Calculated properties

r2SCAN meta-GGA predicts that Sc5Ag4Au [P4/mmm] has a shear modulus of 36.4 GPa, a tensile modulus of 96.6 GPa, a Poisson's ratio of 0.33, a crystal density of 7.15 g/cm^3, a bulk modulus (K) of 93.9 GPa and a universal anisotropy index A^U of 0.72.
r2SCAN+rVV10 gives BaLa₃S₄ [P6₃/mmc] a shortest La–S bond length of 2.93 angstrom and a shortest Ba–S bond length of 3.14 angstrom.
r2SCAN meta-GGA gives ZrTiN [C2/m] an elastic stiffness C11 of 255 GPa, an elastic stiffness C12 of 115 GPa, an elastic stiffness C13 of 122 GPa, an elastic stiffness C22 of 354 GPa, an elastic stiffness C23 of 41.7 GPa and an elastic stiffness C33 of 323 GPa.
r2SCAN meta-GGA gives BaPdGe [P2₁3] a plasma energy ħω_p of 2.13 eV, an rms electron group velocity at EF of 4.54 ×10⁵ m/s and a figure of merit ρ0λ of 49.6 ×10⁻¹⁶ Ω m².